Simulation summary

Calculations on Ti2NF2I in Pmmm, no. 47 with GGA-PBEsol yield an atomic volume of 15.3 Å³/atom.